Compound  Symmetry  System  Method  Remark  Result
ZnF2(110) surface  -  ligand transfer F* + SiCl3(CH3) → Cl* + SiFCl2(CH3), which hands Cl to a top Zn atom (originally bonded to 5 F), in-plane supercell area: 1.65 nm2  rev-vdW-DF2//r2SCAN+rVV10  not checked against measurements  energy of the most strongly bound state found (relative to the separated reactants) -1.55 eV; reaction energy (from the most strongly bound state found to the separated products) 0.79 eV
rutile stannic oxide  P4_2/mnm  cobalt dopant on a tin site, 1 × 10²⁰ cm⁻³ neutral defects, each with 1 unpaired spin  r2SCAN + T-matrix and Boltzmann transport  this method missed its lab check; leaves out scattering by the defect's spin or reorientation  mean phonon-defect scattering rate from the mass change alone (1.5 THz) 0.19 ns⁻¹; mean phonon-defect scattering rate from the mass change alone (2 THz) 0.66 ns⁻¹; mean phonon-defect scattering rate from the mass change alone (3 THz) 4.2 ns⁻¹; mean phonon-defect scattering rate from the mass change alone (4 THz) 21 ns⁻¹; mean phonon-defect scattering rate from the mass change alone (6 THz) 40 ns⁻¹; mean phonon-defect scattering rate from the mass change alone (8 THz) 34 ns⁻¹
tetragonal GaAlSb2  P-4m2  iridium dopant on an aluminum site, ordered phase of the alloy, optimal growth conditions for incorporation, chemical potentials of -1.59 eV (Ir) and -0.48 eV (Al) relative to their elemental references  r2SCAN+rVV10 with HSE06 band edges  a lower state may be missing; not checked against measurements  formation energy with Fermi level at valence band top (charge +1) 2.87 eV; formation energy with Fermi level at valence band top (charge 0) 3.35 eV; formation energy with Fermi level in mid gap 3.35 eV
zinc blende GeSi  -  rhodium dopant on a silicon site, modeled as ordered, uncharged defect, 1 unpaired e⁻  r2SCAN + T-matrix  not checked against measurements; leaves out scattering by the defect's spin or reorientation; rough, as its electronic state depends on the k-points; the real, disordered material conducts heat much less well  lowest resonant phonon-scattering frequency (sharp or broad, from the scattering phase shifts) 1.5 THz
wurtzite GaN  P63mc  B on Ga's site next to Fe on Ga's site, charge +1, spin 3, about C1 symmetry, nucleus: B with 3 N at 1.52 to 1.53 Å, part of the defect, 3.16 Å from the atom with the most spin  r2SCAN on HSE06 geometries  a state with opposed spins is lower; not HSE06's ground state  quadrupole coupling eQVzz/h of ¹¹B 3.66 MHz; net spin on the atom (in its Voronoi cell) 0.011 electrons
vapor-phase ligand metathesis of PtHCl(CO)2 with SiH4 giving PtH2(CO)2 and SiH3Cl  -  -  PBE0-D3(BJ)//ωB97X-D3(BJ)  not checked against measurements  transition-state enthalpy at 298 K (relative to the separated reactants, singlet path, step 2 of 2) 74.4 kJ/mol
NbOI2-type monolayer of NbOFCl (F above, Cl below)  -  with the ferroelectric distortion removed, ferroelectric-phase lattice kept  PBEsol  not checked against measurements  energy relative to the polar form 11.71 meV per 8-atom cell
tetragonal MgZnSe2  P-4m2  zirconium dopant on a zinc site, ordered phase of the alloy, optimal growth conditions for incorporation, chemical potentials of -1.59 eV (Zr) and -0.04 eV (Zn) relative to their elemental references  r2SCAN+rVV10 with HSE06 band edges  not checked against measurements  formation energy with Fermi level at valence band top (charge +2) -1.60 eV; formation energy with Fermi level at valence band top (charge +1) -0.03 eV; formation energy with Fermi level at valence band top (charge 0) 2.57 eV; formation energy with Fermi level at valence band top (charge -1) 5.71 eV; formation energy with Fermi level at valence band top (charge -2) 9.31 eV; formation energy with Fermi level in mid gap 1.34 eV
anatase titania  -  nitrogen dopant on an oxygen site adjacent to an yttrium dopant on a titanium site, ground-state structure at each charge state q  HSE06  not checked against measurements  relaxation volume (charge +1, Fermi level at the valence band top) 21.6 Å³; relaxation volume (charge +1, Fermi level at the conduction band bottom) 21.4 Å³
gas-phase abstraction SiH(N(CH3)2)3 + CH3 → Si(N(CH3)2)3 + CH4  -  -  transition-state theory with Eckart tunneling on PW6B95-D3(BJ)//ωB97X-D3(BJ)  -  log10 of the rate constant in cm³ molecule⁻¹ s⁻¹ (100 °C, high-pressure limit) -15.7; log10 of the rate constant in cm³ molecule⁻¹ s⁻¹ (200 °C, high-pressure limit) -15.1; log10 of the rate constant in cm³ molecule⁻¹ s⁻¹ (300 °C, high-pressure limit) -14.6; log10 of the rate constant in cm³ molecule⁻¹ s⁻¹ (400 °C, high-pressure limit) -14.3
Ru(cymene)(chd) adsorbed on Ru(10-15) precovered with 11.8 H per nm²  -  1.69 nm² cell, chd: 1,3-cyclohexadiene, cymene: p-cymene  rev-vdW-DF2  an adsorbate's ring lies on the surface, and has nearly left its metal; an adsorbed state may be short-lived; it may split as it lands  shortest bond from adsorbate Ru to surface Ru 2.51 Å; shortest bond from adsorbate C to surface Ru 2.13 Å; longest C-C bond length within the adsorbate 1.55 Å; longest Ru-C bond length within the adsorbate 2.37 Å; Ru-H bond length within the adsorbate 1.97 Å
cubic ruthenium monosilicide (RuSi)  Pm-3m  pure shear stress on the (110) plane in the [001] direction  RPBE  not checked against measurements; in r2SCAN an instability sets in before the peak  engineering shear strain at the peak stress 28 %
amorphous In-Ga-O with In:Ga = 3:1  -  In atom (with a share of the trapped electrons; neighbours O at 2.04, 2.23, 2.25, 2.37 and 2.39 Å; nearest metal In at 2.87 Å; 1.96 Å from the defect) at an O vacancy (charge 0; the missing O was bonded to 3 In and 1 Ga; nearest metals In at 1.8 Å, In at 2.0 Å, Ga at 2.1 Å, In at 2.7 Å and Ga at 3.7 Å)  HSE06 on r2SCAN geometries  such values missed their lab check, which had only other elements; a learned potential made the glass; it may ionize in a larger cell  quadrupole coupling C_Q of ¹¹⁵In -299 MHz; field-gradient asymmetry η 0.54
a-InGaZnO (In:Ga:Zn = 1:4:1)  -  In atom (bonded to 5 O at 2.00 to 2.24 Å), pristine structure from quench run 7  r2SCAN with semicore states  such values missed their lab check, which had only other elements; a learned potential made the glass  quadrupole coupling C_Q of ¹¹⁵In 146 MHz
tungsten (W)  Im-3m  ordered alloy with cadmium at a site fraction x = 1/16 on the tungsten sublattice, W15Cd cell in Pm-3m, no net charge, uniaxial-stress tension in [100], other stress components zero  PBEsol  -  true tensile stress (at 1% tensile strain) 3.45 GPa; true tensile stress (at 2.5% tensile strain) 8.16 GPa; true tensile stress (at 5% tensile strain) 14.7 GPa; true tensile stress (at 7.5% tensile strain) 19.3 GPa; true tensile stress (at 10% tensile strain) 21.4 GPa; true tensile stress (at 12.5% tensile strain) 21.9 GPa
Ru2Al3  I4/mmm  free-standing 0.77 nm diameter [110] nanowire, 15 atoms per repeat, as Al9Ru6, 300 K, current along the wire  PBEsol + non-self-consistent spin-orbit coupling on rescaled r2SCAN geometries  not checked against measurements  ballistic conductance 4.37 G₀; ballistic conductance per cross-sectional area 0.729 ×10¹⁵ S/m²; ratio to the bulk's ballistic conductance per area 1.43; ratio to the bulk's conductivity (at the same constant relaxation time) 1.35
amorphous Ga2O3  -  O atom (of a hydroxyl; neighbours Ga at 1.88 Å (which has 4 O), Ga at 1.94 Å (5 O); H at 0.976 Å; 0.98 Å from the defect) at interstitial H (charge +1; as a hydroxyl; nearest metals Ga at 2.5 Å, Ga at 2.5 Å, Ga at 2.8 Å, Ga at 2.9 Å and Ga at 3.2 Å)  r2SCAN with a full core hole  such values missed their lab check; a learned potential made the glass; includes a lasting rearrangement of the glass  shift of the onset of the O K-edge absorption (relative to the same atom without the defect) 1.17 eV; shift of the centroid of the O K-edge absorption (relative to the same atom without the defect) 0.86 eV
F diffusing inward at the Si-terminated C49-TiSi2(021) surface  -  axes a < c < b, 1.2 F atoms/nm², from its most stable site up to 2.37 Å deep to that 2.37 to 4.73 Å deep  BEEF-vdW + harmonic transition-state theory on rescaled rev-vdW-DF2 geometries and vibrations  not checked against measurements; the real surface would probably be partly covered by its own adatoms; a host atom moved far off its site; metastable, as a structure with a displaced host atom lies lower; a lower route may have been missed  log10 of the rate constant in s⁻¹ (200 °C) 1.0; log10 of the rate constant in s⁻¹ (300 °C) 3.0; log10 of the rate constant in s⁻¹ (400 °C) 4.4
SiO2 on 4H-SiC(1-100)  -  C atom (bonded to 1 C at 1.55 Å and 3 Si at 1.89 to 1.94 Å; bonded to the added C; 1.3 Å into the 4H-SiC from the interface) at C on Si's site (charge -1; spin moment 1 μB; 2.3 Å into the 4H-SiC from the interface) in a stack  HSE06 ΔSCF  atoms' shifts narrowly missed their lab check; one small model of the interface; the mean of any spin-split line  core-level C 1s binding-energy shift (relative to the same atom without the defect) 0.15 eV
bare (001) surface of monoclinic WO3  -  etch step *W + *OH + HCl(g) → *W-Cl + H2O(g) (HCl turning OH into H2O; once the site has reacted with 1 HCl), in-plane supercell area: 1.08 nm2  rev-vdW-DF2//r2SCAN+rVV10  not checked against measurements; a better way to the gas may need less; no saddle was found; the barrier from the intact adsorbed state is unknown  overall barrier (largest rise from any state to a later one, desorption included) 2.11 eV
tetragonal hafnium orthosilicate (HfSiO4)  I4_1/amd  cobalt dopant on a hafnium site, charge -3, spin 1, about C2v symmetry, nucleus: Si with 4 O at 1.60 to 1.64 Å, 3.48 Å from the atom with the most spin, mean of 2 alike  HSE06  the isotropic part lacks core polarization  isotropic ²⁹Si hyperfine coupling a -1.63 MHz; axial ²⁹Si hyperfine coupling b (A∥ = a + 2b) -0.39 MHz
cubic platinum (Pt)  Fm-3m  freestanding 0.68 nm (111) film, slab of 3 atomic layers, ordered H adlayer (7.5 atoms/nm²) on the top surface  r2SCAN on rescaled PBEsol geometries  not checked against measurements  adsorption energy per H atom (against ½ H2, negative if bound, without zero-point energy) -0.55 eV
the reaction SiBr3N(CH3)2* → SiBr2N(CH3)2* + Br* on Mo/Si-terminated tetragonal MoSi2(110)  -  -  optB88-vdW//rev-vdW-DF2  the same calculation in rev-vdW-DF2 missed its lab check; an adsorbate has partly split; further bonds break past the saddle  activation barrier from the adsorbed reactant 0.16 eV
the reaction Mo(C6H6)2* + O* → Mo(cyclo[CCHCHCHCHCH])(C6H6)* + OH* on Mo(111)  -  -  harmonic transition-state theory on optB88-vdW//rev-vdW-DF2  the same calculation in rev-vdW-DF2 missed its lab check on barriers  log10 of the forward rate constant in s⁻¹ (200 °C, per site at unit coverages) 4.3; log10 of the forward rate constant in s⁻¹ (300 °C, per site at unit coverages) 5.8; log10 of the forward rate constant in s⁻¹ (400 °C, per site at unit coverages) 6.8